formula & symmetry & case & method & remark & result & measured \\
\hline
ZrCu2Se2Te & #44 & - & HSE06 & doubtful & mean electron mass 1.12 m_e & - \\
Cd2MgSSe2 & #8 & - & PBEsol & doubtful & static permittivity 9.2 & - \\
xenon (Xe) & #229 & - & HSE06+BSE & - & binding energy of the lowest direct exciton 1.585 eV; energy of the lowest bright exciton 5.793 eV; refractive index at 589 nm with excitons 1.596 & Xe (solid, Fm-3m): exciton binding energy 1.02 eV (depends on the exciton model applied), refractive index 1.485 (at 589 nm, 80 K) \\
Sn2V2S3Se5 & #156 & ferromagnetic (10-10) planes stacked antiferromagnetically & rev-vdW-DF2 & - & volume 21.9 Å³/atom & - \\
CdSbP & #160 & - & LDA (VWN) & - & density of states within about 0.2 eV of the Fermi level 0.367 states/eV per atom; mean Fermi velocity 8.575 10⁵ m/s & - \\
Zn8SeTe7 & #25 & - & LAK & - & hole mass (harmonic mean over directions) 0.251 m_e & - \\
Zn4RuLu & #216 & - & PBEsol & - & energy of formation -0.30 eV/atom & - \\
C6H4ClBi3 & P-1 & - & rVV10 & - & energy of formation 0.49 eV/atom & - \\